Computed values

[optPBE-vdW] NaHS (R3m): mean atomic volume = 17.3 Å³/atom
[HSE06] ordered Cd0.75Zn0.25Se (I-42m, tetragonal): mean atomic volume = 27.4 Å³/atom
[rMS-RPBEl] Sr2AuP (R3m, rhombohedral): mean atomic volume = 33.6 Å³/atom
[PET-OMAD-S (machine-learned potential)] Mo3Nb (Cmcm, orthorhombic): mean atomic volume = 15.8 Å³/atom
[SevenNet-l3i5 (machine-learned potential)] Ti3MoSi2 (Cmmm, orthorhombic): mean atomic volume = 15.1 Å³/atom
[r²SCAN] Sc2InAl3N6 (P3m1, trigonal): mean atomic volume = 10.0 Å³/atom
[LDA+U] BaHfP2O8 (P-3m1): mean atomic volume = 14.2 Å³/atom
[r²SCAN+rVV10] Hg2SnSiP4 (I-4, tetragonal): mean atomic volume = 23.0 Å³/atom